Simulation summary

We ran r²SCAN+rVV10 on monoclinic Ge₄BiSb₃S₄Te₆ (Cm) (remark: doubtful: it includes the strain energy of another functional's geometry) and found that its energy of mixing from Ge2Bi2S2Te3 and Ge2Sb2S2Te3 in the R3m structure is 3.583 meV/atom.